Calculated properties

With PBE+D3(BJ), we obtain for NbSnS<sub>4</sub> in #12 a formation energy of -0.8 eV per atom.
With SevenNet-l3i5 (machine-learned potential), we obtain for In<sub>2</sub>Ga<sub>4</sub>PSb<sub>4</sub>As in #6 a formation energy of -0.2 eV per atom.
Calculations on LiNiO<sub>6</sub>I in #149 with vdW-DF2 (remark: doubtful: it includes the strain energy of another functional's geometry) yield a formation energy of -0.6 eV per atom.
Calculations on a two-dimensional crystal of WMoS<sub>4</sub> in #59 (1L nanosheet) with rev-vdW-DF2 yield a formation energy of -0.9 eV per atom.
With PBEsol, we obtain for Zr<sub>2</sub>GaBi in #38 a formation energy of -0.4 eV per atom.
Calculations on NiPd<sub>3</sub>Ge<sub>2</sub>Si<sub>2</sub> in #6 with RPBE yield a formation energy of -0.4 eV per atom.
With MS2, we obtain for W<sub>2</sub>Se<sub>3</sub>Te in #31 (remark: doubtful: it includes the strain energy of another functional's geometry) a formation energy of -0.4 eV per atom.
With PET-OMat-S (machine-learned potential), we obtain for C14 HfOs<sub>2</sub> a formation energy of -0.4 eV per atom.
With SevenNet-0 (machine-learned potential), we obtain for a two-dimensional crystal of In<sub>5</sub>GaTe<sub>6</sub> a formation energy of -0.4 eV per atom.
Calculations on NiPdSi<sub>2</sub> in #31 with PET-OMat-S (machine-learned potential) yield a formation energy of -0.5 eV per atom.
Calculations on a two-dimensional crystal of InAlSe<sub>2</sub> with PET-OMat-S (machine-learned potential) yield a formation energy of -0.6 eV per atom.
Calculations on K<sub>2</sub>MgZnF<sub>6</sub> in #225 with PBE+D3(BJ) (remark: doubtful: it includes the strain energy of another functional's geometry) yield a formation energy of -3.0 eV per atom.